{"compound": "TcMo2Ba4O12", "space_group": "R-3m, no. 166", "system": "bands: r2scan, kelvin: 600", "method": "r2SCAN+DMFT on the frontier bands at 600 K, paramagnetic", "paramagnet's gap by DMFT on the frontier bands [eV]": 2.1, "paramagnet's lasting local moment along one axis by DMFT on the frontier bands [μB]": 3}
{"compound": "V6Ta2La3SrNa4O24", "space_group": "R32, no. 155", "system": "u: 2.9, j: 0.36, bands: r2scan, kelvin: 600", "method": "r2SCAN+DMFT on the frontier bands at 600 K with U = 2.9 eV and J = 0.36 eV, paramagnetic", "paramagnet's gap by DMFT on the frontier bands [eV]": 0.0, "paramagnet's lasting local moment along one axis by DMFT on the frontier bands [μB]": 0.8}
{"compound": "cubic VSrO3", "space_group": "Pm-3m, no. 221", "method": "r2SCAN+DMFT on the frontier bands at 600 K, paramagnetic", "paramagnet's gap by DMFT on the frontier bands [eV]": 0.0, "paramagnet's lasting local moment along one axis by DMFT on the frontier bands [μB]": 0.3}